Simulation summary

## MoW₂Si₆ [No. 21]
r2SCAN results
lattice constant a: 4.579 Å
lattice constant b: 7.938 Å
lattice constant c: 6.599 Å

## ScTaC2 [R-3m], Pb substituting for Ta, 1 in 7
PBEsol results
lattice constant a: 3.212 Å
lattice constant c: 15.81 Å
mean distance from the doped site to its 6 nearest neighbours: 2.369 Å
change in volume per atom: 2.762 %

## ilmenite-type NiMnO₃
r2SCAN results
lattice constant a: 4.880 Å
lattice constant c: 13.52 Å
experiment: a = 4.901 Å (ilmenite, 298 K)

## Sn₃SiGe₄ [No. 215], Al_Sn, substitution level 1/12
LDA results
lattice constant a: 5.891 Å
mean distance from the doped site to its 4 nearest neighbours: 2.464 Å
change in volume per atom: -1.240 %

## TaLaBa₂O₆ [No. 148], Sn_Ta, substitution level 1/4
PBEsol results
lattice constant a: 6.128 Å
lattice constant c: 14.69 Å
mean distance from the doped site to its 6 nearest neighbours: 2.066 Å
change in volume per atom: 0.442 %

## HgCd₂SeTe₂ [No. 156], Zn_Cd (next to 1 Se and 3 Te), substitution level 1/8
r2SCAN results
lattice constant a: 4.537 Å
lattice constant c: 11.03 Å
mean distance from the doped site to its 4 nearest neighbours: 2.614 Å
change in volume per atom: -1.829 %

## ZnHgO₂ [No. 156], S_O (4-fold site), substitution level 1/18
PBEsol results
lattice constant a: 3.374 Å
lattice constant c: 5.916 Å
mean distance from the doped site to its 4 nearest neighbours: 2.336 Å
change in volume per atom: 2.962 %

## NiAs-type CrSb [P63/mmc]
PBE results
lattice constant a: 4.021 Å
lattice constant c: 5.882 Å
density: 7.005 g/cm³
mean distance to the nearest neighbour: 2.748 Å
shortest distance between two atoms: 2.748 Å
experiment: a = 4.108, c = 5.44 Å (NiAs type), density 7.11 g/cm³

## rock-salt VC
PBEsol results
lattice constant a: 4.118 Å
experiment: a = 4.14 Å

## GaPt [No. 198], Si_Ga, substitution level 1/16
PBE results
lattice constant a: 4.964 Å
mean distance from the doped site to its 7 nearest neighbours: 2.581 Å
change in volume per atom: -0.459 %

## Al₂Ga₂InSb₅ [No. 160], Ge_Sb (next to 1 Al and 3 Ga), substitution level 1/20
PBE results
lattice constant a: 4.429 Å
lattice constant c: 54.63 Å
mean distance from the doped site to its 4 nearest neighbours: 2.524 Å
change in volume per atom: -1.232 %

## In3Ga2AlN6 [P3m1]
PBE results
lattice constant a: 3.375 Å
lattice constant c: 16.60 Å